According to r²SCAN+rVV10, a shorted capacitor of polar (Pca21) HfO2 (001) between Rh(111) electrodes (8 cation planes thick, fcc Rh strained to fit the film, abrupt single-domain model, polarization counted from cubic fluorite, at the interface that the polarization points toward) (remark: not checked against measurements; the electrode is strained by up to 5.8%) has an areal density of contacts between oxygen in the film and rhodium in the electrode of 7.6 per nm², a minimum distance between O in the film and Rh in the electrode of 2.15 Å, a mean separation of film O and electrode Rh atoms in contact across the interface of 2.19 Å, an areal density of contacts between hafnium in the film and rhodium in the electrode of 34.4 per nm², a minimum distance between Hf in the film and Rh in the electrode of 2.64 Å and a mean separation of film Hf and electrode Rh atoms in contact across the interface of 3.18 Å.